Simulation summary

SiO2 (amorphous, 4.1 surface OH per nm²), surface O atom (bonded to Si; accepting an H bond from N, accepting an H bond from O; 0.4 Å below the adsorbate-free surface's top heavy atom) beside reacted trimethyl(pyrrolidino)silane (turned into C7H18NSi (with H from the slab, with no bond to the surface)), θ = 0.69 nm⁻² by HSE06 ΔSCF on r2SCAN+rVV10 geometries (remark: its lab check passed, but had no case like this; one small patch, and a learned potential made the glass; the surface is metastable, as it has a lower form; other products may be lower) -> O 1s core ionization energy (relative to the vacuum level of the surface with no adsorbate, calibrated using one experimental peak) 535.70 eV, O 1s BE shift from the substrate signal -2.47 eV